Computed values

the reaction Ta(N(CH3)2)* → Ta(CH3NCH2)* + H* on Si-terminated TaSi2(10-12) | harmonic transition-state theory on r2SCAN+rVV10//rev-vdW-DF2 (remark: the same calculation in rev-vdW-DF2 missed its lab check on barriers; the barrier may be too low, as DFT didn't follow the whole path) | log10(k_f/s⁻¹) at 200 °C 2.0 | log10(k_f/s⁻¹) at 300 °C 3.8 | log10(k_f/s⁻¹) at 400 °C 5.1 | 300 °C reverse rate constant per site at unit coverages, log10(k/s⁻¹) 4.8
Ta(CH3)3Cl2(a) → Ta(CH3)2Cl2(a) + CH3(a) at the Al-terminated Al3Ta(110) surface | harmonic transition-state theory on RPBE//rev-vdW-DF2 (remark: an adsorbed state has a lower form, perhaps behind a barrier; DFT didn't follow the whole path; the reactant is unbound in this method, so this means little) | log10(k_f/s⁻¹) at 200 °C 1.2 | log10(k_f/s⁻¹) at 300 °C 2.8 | log10(k_f/s⁻¹) at 400 °C 3.9
the reaction SiH2F* → SiHF* + H* on Ir(211) | harmonic transition-state theory on RPBE//rev-vdW-DF2 (remark: a pose with a barely broken bond is lower; the saddle is mainly another motion than the bond's breaking) | log10(k_f/s⁻¹) at 200 °C 12.1 | log10(k_f/s⁻¹) at 300 °C 12.2 | log10(k_f/s⁻¹) at 400 °C 12.4
the reaction cyclo[CH2CH2CH2CH2CH2CH2CHCH]* → cyclo[CH2CH2CH2CHCH2CH2CHCH]* + H* on Ru(0001) | harmonic transition-state theory on rev-vdW-DF2 (remark: this method missed its lab check on barriers) | log10(k_f/s⁻¹) at 200 °C 6.2 | log10(k_f/s⁻¹) at 300 °C 7.2 | log10(k_f/s⁻¹) at 400 °C 8.0 | 300 °C reverse rate constant per site at unit coverages, log10(k/s⁻¹) 5.7 | reactive sticking coefficient at 300 °C (log10) 0.0
the reaction W(CO)3* → W(CO)2* + CO* on Si-terminated tetragonal WSi2(112) | harmonic transition-state theory on optB88-vdW//rev-vdW-DF2 (remark: the same calculation in rev-vdW-DF2 missed its lab check on barriers) | log10(k_f/s⁻¹) at 200 °C 4.5 | log10(k_f/s⁻¹) at 300 °C 5.9 | log10(k_f/s⁻¹) at 400 °C 6.9 | 300 °C reverse rate constant per site at unit coverages, log10(k/s⁻¹) 9.6
reaction MoCp(CO)* → Mo(Cp)* + CO* on Mo(321) | harmonic transition-state theory on RPBE//rev-vdW-DF2 (remark: the barrier may be far too high, as the path may not begin at the reactant's lowest pose) | log10(k_f/s⁻¹) at 200 °C 0.3 | log10(k_f/s⁻¹) at 300 °C 2.4 | log10(k_f/s⁻¹) at 400 °C 3.9 | 300 °C reverse rate constant per site at unit coverages, log10(k/s⁻¹) 9.4
*CCHCHCO → *CCHCHC + *O over Ni(111) | harmonic transition-state theory on optB88-vdW//rev-vdW-DF2 (remark: the same calculation in rev-vdW-DF2 missed its lab check on barriers) | log10(k_f/s⁻¹) at 200 °C 1.0 | log10(k_f/s⁻¹) at 300 °C 3.1 | log10(k_f/s⁻¹) at 400 °C 4.5 | 300 °C reverse rate constant per site at unit coverages, log10(k/s⁻¹) 2.2
reaction Rh(CH2CHCCH2)(Cp)* → Rh(Cp)* + CH2CHCCH2* on Rh(211) | harmonic transition-state theory on rev-vdW-DF2 (remark: this method missed its lab check on barriers) | log10(k_f/s⁻¹) at 200 °C 12.1 | log10(k_f/s⁻¹) at 300 °C 12.2 | log10(k_f/s⁻¹) at 400 °C 12.3 | 300 °C reverse rate constant per site at unit coverages, log10(k/s⁻¹) 10.9
SiF* → F* + Si* step on silicon-terminated Mo3Si(110) | harmonic transition-state theory on rev-vdW-DF2 (remark: this method missed its lab check on barriers) | log10(k_f/s⁻¹) at 200 °C 7.6 | log10(k_f/s⁻¹) at 300 °C 8.5 | log10(k_f/s⁻¹) at 400 °C 9.1 | 300 °C reverse rate constant per site at unit coverages, log10(k/s⁻¹) 7.4
Ir(CH2CHCH2)(CO)3 + H → Ir(CO)3 + CH3CHCH2 reaction with all species adsorbed on Al/Ir-terminated IrAl(110) | harmonic transition-state theory on rev-vdW-DF2 (remark: this method missed its lab check on barriers; only an estimate, as no saddle converged) | common logarithm of the rate constant of the forward reaction in s⁻¹ per site, at 200 °C and unit coverages 5.9 | common logarithm of the rate constant of the forward reaction in s⁻¹ per site, at 300 °C and unit coverages 7.2 | common logarithm of the rate constant of the forward reaction in s⁻¹ per site, at 400 °C and unit coverages 8.2 | 300 °C reverse rate constant per site at unit coverages, log10(k/s⁻¹) 5.6
surface reaction SiHN(C(CH3)(NCH3))(CH3)(ads) → Me-amd(ads) + SiH(ads) on CoSi(100) (Co/Si termination), Me-amd: N,N'-dimethylacetamidinate | harmonic transition-state theory on RPBE//rev-vdW-DF2 | log10(k_f/s⁻¹) at 200 °C 12.6 | log10(k_f/s⁻¹) at 300 °C 12.6 | log10(k_f/s⁻¹) at 400 °C 12.7 | 300 °C reverse rate constant per site at unit coverages, log10(k/s⁻¹) 7.8
AlF2I(ads) → AlF2(ads) + I(ads) on NiAl(110) with mixed Al/Ni termination | harmonic transition-state theory on RPBE//rev-vdW-DF2 (remark: a bond is so stretched that an adsorbate may be little more than its pieces) | log10(k_f/s⁻¹) at 200 °C 11.4 | log10(k_f/s⁻¹) at 300 °C 11.6 | log10(k_f/s⁻¹) at 400 °C 11.7